r2SCAN predicts that ZrTi3N in Pm-3m has a mean Bader charge (Zr) of -0.08 e, a mean Bader charge (Ti) of 0.71 e and a mean Bader charge (N) of -2.03 e.

r2SCAN predicts that Rb3Na2ScF9 in P-3m1 has a mean Bader charge (Rb) of 0.91 e, a mean Bader charge (Na) of 0.90 e, a mean Bader charge (Sc) of 2.22 e and a mean Bader charge (F) of -0.75 e.

r2SCAN gives LiY2TaO6 in R3 a mean Bader charge (Li) of 0.91 e, a mean Bader charge (Y) of 2.25 e, a mean Bader charge (Ta) of 2.95 e and a mean Bader charge (O) of -1.39 e.

r2SCAN predicts that Dy3Ni6Si2 in Im-3m has a mean Bader charge (Dy) of 1.37 e, a mean Bader charge (Ni) of -0.52 e and a mean Bader charge (Si) of -0.43 e.

r2SCAN+U predicts that hexagonal HoMnO3 in P63cm has a mean Bader charge (Ho) of 2.20 e, a mean Bader charge (Mn) of 1.79 e and a mean Bader charge (O) of -1.33 e.

r2SCAN gives PtScF7 in P21/c a mean Bader charge (Pt) of 2.11 e, a mean Bader charge (Sc) of 2.31 e and a mean Bader charge (F) of -0.63 e.

r2SCAN predicts that Ti2Pd2In in P4/mbm has a mean Bader charge (Ti) of 1.45 e, a mean Bader charge (Pd) of -1.39 e and a mean Bader charge (In) of -0.13 e.

r2SCAN predicts that TaFeSi in P21/m has a mean Bader charge (Ta) of 1.14 e, a mean Bader charge (Fe) of -0.17 e and a mean Bader charge (Si) of -0.97 e.

r2SCAN+rVV10 gives C22H20CuN4O6 in P-1 a mean Bader charge (N) of -0.98 e, a mean Bader charge (H) of 0.08 e, a mean Bader charge (Cu) of 1.15 e, a mean Bader charge (C) of 0.35 e and a mean Bader charge (O) of -1.10 e.

r2SCAN gives NaPdUSe3 in Cmcm a mean Bader charge (Na) of 0.88 e, a mean Bader charge (Pd) of -0.16 e, a mean Bader charge (U) of 1.93 e and a mean Bader charge (Se) of -0.88 e.

r2SCAN gives Mg5RhAg in P4/mmm a mean Bader charge (Mg) of 1.43 e, a mean Bader charge (Rh) of -4.59 e and a mean Bader charge (Ag) of -2.56 e.

r2SCAN predicts that SrMg7Ag5 in Imm2 has a mean Bader charge (Sr) of 1.29 e, a mean Bader charge (Mg) of 1.18 e and a mean Bader charge (Ag) of -1.89 e.